PET-OMat-S (machine-learned potential) gives InB3N3P [R3m] (remark: doubtful: the cell is unstable against strain in DFT) an elastic tensor component C11 of 170.9 GPa, an elastic tensor component C12 of 246.0 GPa, an elastic tensor component C13 of 92.74 GPa, an elastic tensor component C33 of 516.9 GPa and an elastic tensor component C44 of 71.14 GPa.
HSE06 gives γ-TiCu (+1.5% biaxial strain in the (110) plane) a computed VBM–CBM gap of 0.00 eV.